Calculated properties

According to PBEsol, Cd4Bi3SbO14 in C2/m, monoclinic has a volume per atom of 13.5 Å³/atom. At the PBEsol level, V3Si in I-4, tetragonal (lattice fixed to that of Nb3Si) shows a density of states within about 0.4 eV of the Fermi energy of 1.235 states/eV per atom. At the HSE06 level, Sc2Zr2Se3S3 in Pm (remark: doubtful) shows a density of states within about 0.2 eV of the Fermi energy of 0.225 states/eV per atom. At the PET-OMat-S (machine-learned potential) level, GaAl4N2As3 in I-4m2, tetragonal (at p = 6 GPa) shows a volume per atom of 16.3 Å³/atom. According to PBEsol, Cu4PtAl5 in P4/mmm, tetragonal has a K_0 of 137 GPa. At the HSE06 level, ZrPo in P63/mmc, hexagonal (+1% strain applied along the [1-100] axis) shows a lowest optical phonon frequency at Γ (imaginary shown as negative) of 95.18 cm-1. At the r2SCAN level, SrAu2GeS2Se2 in P21212, orthorhombic shows a CBM effective mass of 0.45 m₀. According to r2SCAN, MnFe4Ni3 in C2 has a unit-cell parameter a of 5.208 Å, a length of lattice vector b of 10.38 Å, a c-axis lattice parameter of 4.303 Å, a volumetric mass density of 8.047 g/cm³, an average nearest-neighbor distance ⟨d_NN⟩ of 2.483 Å and a lattice angle β of the conventional cell of 126.3 °. According to r2SCAN+D3(BJ), C7H6N4S in P-1 (at 0.5 GPa) (remark: without LO-TO splitting) has a highest phonon wavenumber at q = 0 (without LO–TO splitting) of 3152 cm-1. At the EV93 level, SnPt2S3Se3 in P3m1, trigonal (-2.4% (0001) biaxial strain) shows a hole effective mass m_h* harmonically averaged over directions of 0.590 m₀. At the PBEsol level, NbAs2 in C2/m, monoclinic (-3% (100) biaxial strain) shows an E_strain of 28.07 meV/atom and a mean biaxial stress (tension positive) of -8.672 GPa. At the r2SCAN level, Pd2Pt7AuAg in Cm, monoclinic (-0.5% (010) biaxial strain) shows a maximum distance from Pt to its first-shell neighbors of 2.932 Å and a lattice strain Δd/d_0 of the (010) planes of 0.784 %.